Computed values

r²SCAN predicts that Rb2Sr(O2)2 (Ibam) has a high-frequency dielectric constant ε_∞ (r2SCAN) of 2.53.
r²SCAN gives double perovskite Ba2LuBiO6 a high-frequency dielectric constant ε_∞ (r2SCAN) of 4.57.
r²SCAN predicts that NaBaAs (P6_3/mmc) has a high-frequency dielectric constant ε_∞ (r2SCAN) of 8.15.
r²SCAN gives BaBOF3 (P21/c) a high-frequency dielectric constant ε_∞ (r2SCAN) of 2.42.
r²SCAN gives Cs2KP (F-43m) a high-frequency dielectric constant ε_∞ (r2SCAN) of 6.39.
r²SCAN predicts that Rb2Sn2O3 (I2_13) has a high-frequency dielectric constant ε_∞ (r2SCAN) of 4.37.
r²SCAN predicts that KMgBe3F9 (R3) has a high-frequency dielectric constant ε_∞ (r2SCAN) of 1.70.
r²SCAN predicts that SiB3 (P2/m) has a high-frequency dielectric constant ε_∞ (r2SCAN) of 10.44.
r²SCAN gives HgSi2O5 (C2) a high-frequency dielectric constant ε_∞ (r2SCAN) of 2.57.
r²SCAN predicts that Ba2LaTaO6 (I4/m) has a high-frequency dielectric constant ε_∞ (r2SCAN) of 4.31.
r²SCAN predicts that SrHgHf2O6 (R32) has a high-frequency dielectric constant ε_∞ (r2SCAN) of 4.86.
r²SCAN gives Ra2TiPoO6 (Imm2) a high-frequency dielectric constant ε_∞ (r2SCAN) of 5.31.
r²SCAN predicts that Na3PaSe4 (P2/c) has a high-frequency dielectric constant ε_∞ (r2SCAN) of 5.46.
r²SCAN gives Na2LiAlF6 (Fm-3m) a high-frequency dielectric constant ε_∞ (r2SCAN) of 1.89.
r²SCAN gives Lu2B4O8(C2O4) (P-1) a high-frequency dielectric constant ε_∞ (r2SCAN) of 2.81.
r²SCAN predicts that Pb2O(TeO3) (C2/m) has a high-frequency dielectric constant ε_∞ (r2SCAN) of 4.49.